SrCaRh2Ge2 (space group P4mm, No. 99), point defect Pb_Ge (site 2 of 2), 25% Pb-doped; DFT (r2SCAN); DOS near EF (about ±0.4 eV) 0.590 states/eV per atom